First-principles data

Task: estimate the HSE06 result for C9H8N2O7S (P-1).
Answer: calculated least direct gap 2.85 eV and calculated band gap with spin-orbit coupling 2.82 eV

Q: What does r2SCAN give for Ca4PtN (C2/c)?
A: The nearest neighbours (Ca–N) is 2.40 Å and the nearest neighbours (Ca–Pt) is 2.85 Å.